Q: What does DD-PBE0 on HSE06 geometries give for Fe incorporated on the Ga sublattice adjacent to F in an interstitial position (Fe<sub>Ga</sub>–F<sub>i</sub>) in wurtzite gallium mononitride (charge -1, spin 5/2, about Cs symmetry, nucleus: Ga with 4 N at 1.90 to 1.96 Å, 3.2 Å from the atom with the most spin, mean of 2 alike) (remark: the isotropic part lacks core polarization)?
A: The isotropic ⁶⁹Ga hyperfine coupling a is 4.83 MHz and the axial ⁶⁹Ga hyperfine coupling b (A∥ = a + 2b) is 0.81 MHz.

Q: What does r2SCAN on HSE06 geometries give for Be incorporated on the Ga sublattice adjacent to Be incorporated on the Ga sublattice (Be<sub>Ga</sub>–Be<sub>Ga</sub>) in beta-gallium sesquioxide [C2/m, No. 12] (charge -1, spin 1/2, on the Ga site with 4 O at a mean 1.84 Å and the Ga site with 4 O at a mean 1.84 Å, about Cs symmetry, nucleus: Ga with 6 O at 1.92 to 2.21 Å, 4.41 Å from the atom with the most spin, mean of 2 alike) (remark: the isotropic part lacks core polarization; in a test radical the isotropic part was over 25% off the all-electron value)?
A: The isotropic ⁶⁹Ga hyperfine coupling a is -3.44 MHz and the axial ⁶⁹Ga hyperfine coupling b (A∥ = a + 2b) is 0.60 MHz.

Task: estimate the DD-PBE0 on HSE06 geometries result for a Ga antisite on the As site adjacent to an As-site vacancy (Ga<sub>As</sub>–V<sub>As</sub>) in zincblende gallium monoarsenide (charge 0, spin 1/2, about C1 symmetry, nucleus: Ga with 3 As at 2.47 to 2.50 Å and 1 Ga at 2.58 Å, 2.58 Å from the atom with the most spin) (remark: the isotropic part lacks core polarization).
Answer: isotropic ⁶⁹Ga hyperfine coupling a 437 MHz and axial ⁶⁹Ga hyperfine coupling b (A∥ = a + 2b) 29.9 MHz